First-principles data

r2SCAN+rVV10 gives CdZr6N4 (Cmcm, No. 63) a V/N of 14.7 Å^3/atom.

the study of a defect (r2SCAN, along one configuration coordinate) gives a substitutional Pd impurity at the In site in brownmillerite-type Sr2In2O5 a FWHM of the defect emission band at 300 K of 0.57 eV and a defect Huang-Rhys factor S of 19.2.

r2SCAN predicts that NaYZnWO6 (P21) has a V/N of 11.5 Å^3/atom.

r2SCAN predicts that MgCN2 (I-42d, No. 122) has a V/N of 13.8 Å^3/atom.

r2SCAN gives scheelite-type NdAsO4 (remark: 4f moments left out) a magnetic moment of 0.00 Bohr magnetons per atom.

r2SCAN gives LiZrGa2 (P4/mmm, No. 123) a bulk modulus of 88 GPa.

r2SCAN predicts that a TiNb3C4(010) slab (Cmmm, No. 65) has a specific surface energy of 1.56 J/m2.

LDA predicts that a Sc3HfSi8(013) slab (Pmm2, No. 25) has a specific surface energy of 1.69 J/m2.